YBiO₄ (P2/c, no. 13), H at an interstitial site, in equilibrium with the phases into which the crystal would decompose
functional: r2SCAN with HSE06 band edges
defect formation energy at mid-gap: -0.22 eV

CdZn₄Te₄S (Imm2, no. 44), F on the S site, in the growth that favours it most
functional: r2SCAN+rVV10 with HSE06 band edges
defect formation energy at mid-gap: 1.29 eV